the gas-phase reaction Si(NMe2)3(OiPr) → Si(NMe2)3(OH) + propene
functional: transition-state theory on r²SCAN-D4//PBE0-D3(BJ)
remark: not checked against measurements
log10(k∞/s⁻¹) at 200 °C: -12.6
log10(k∞/s⁻¹) at 300 °C: -8.0
log10(k∞/s⁻¹) at 400 °C: -4.8

gas-phase reaction In(OEt)3 → In(OH)(OEt)2 + C2H4
functional: transition-state theory on ωB97M-V//PBE0-D3(BJ)
remark: not checked against measurements
log10(k∞/s⁻¹) at 200 °C: -14.5
log10(k∞/s⁻¹) at 300 °C: -9.5
log10(k∞/s⁻¹) at 400 °C: -6.0

gas-phase reaction AlH2(iBu) → AlH + isobutane
functional: transition-state theory on PBE0-D3(BJ)
remark: not checked against measurements
log10(k∞/s⁻¹) at 200 °C: -17.9
log10(k∞/s⁻¹) at 300 °C: -12.4
log10(k∞/s⁻¹) at 400 °C: -8.5

the gas-phase reaction Ge(OEt)2 → GeH(OEt) + MeCHO
functional: transition-state theory on ωB97M(2)//ωB97M-V
remark: not checked against measurements; the saddle lies below the separated products
log10(k∞/s⁻¹) at 200 °C: -3.8
log10(k∞/s⁻¹) at 300 °C: -0.8
log10(k∞/s⁻¹) at 400 °C: 1.4

the gas-phase reaction V(NtBu)(OiPr)3 → V(NtBu)H(OiPr)2 + Me2CO
functional: transition-state theory on ωB97M-V//PBE0-D3(BJ)
remark: not checked against measurements
log10(k∞/s⁻¹) at 200 °C: -6.1
log10(k∞/s⁻¹) at 300 °C: -2.6
log10(k∞/s⁻¹) at 400 °C: -0.1

gas-phase reaction Ba(NEt2)2 → BaH(NEt2) + EtN=CHMe
functional: transition-state theory on PBE0-D3(BJ)
remark: not checked against measurements; the saddle lies below the separated products
log10(k∞/s⁻¹) at 200 °C: 1.8
log10(k∞/s⁻¹) at 300 °C: 4.1
log10(k∞/s⁻¹) at 400 °C: 5.5

the gas-phase reaction Zr(iPr)4 → ZrH(iPr)3 + propene
functional: transition-state theory on PBE0-D3(BJ)//ωB97M-V
remark: not checked against measurements; the saddle lies below the separated products
log10(k∞/s⁻¹) at 200 °C: -0.5
log10(k∞/s⁻¹) at 300 °C: 1.7
log10(k∞/s⁻¹) at 400 °C: 3.3

gas-phase reaction BMe2(NEt2) → BMe2(NHEt) + C2H4
functional: transition-state theory on r²SCAN-D4//PBE0-D3(BJ)
remark: not checked against measurements
log10(k∞/s⁻¹) at 200 °C: -23.4
log10(k∞/s⁻¹) at 300 °C: -16.9
log10(k∞/s⁻¹) at 400 °C: -12.3